DFT results

w-AlN, Y–vacancy defect pair (Y_{Al}–V_{Al}), charge 0, spin 3/2, about Cs symmetry, nucleus: Al with 4 N at 1.82 to 1.89 Å, 3.19 Å from the atom with the most spin, mean of 2 alike / DD-PBE0 on HSE06 geometries / ²⁷Al CQ 4.30 MHz / ∫(ρ↑ − ρ↓) dV over the atom's Voronoi cell 0.001 electrons